* KAmSe₄ [P4/nbm]: r2SCAN+rVV10 EFG Vzz (K) -0.98 ×10²¹ V/m², EFG asymmetry parameter η at the K site 0.00, magnitude of the K quadrupole coupling constant 1.42 MHz, frequency of the uppermost K NQR line 0.712 MHz, EFG Vzz (Se) 51.3 ×10²¹ V/m², EFG asymmetry parameter η at the Se site 0.30
* LaFe₂GeP [I4mm]: r2SCAN EFG Vzz (Ge) 9.76 ×10²¹ V/m², EFG asymmetry parameter η at the Ge site 0.20, magnitude of the Ge quadrupole coupling constant 46.2 MHz, frequency of the uppermost Ge NQR line 7.68 MHz, EFG Vzz (P) 5.13 ×10²¹ V/m², EFG asymmetry parameter η at the P site 0.15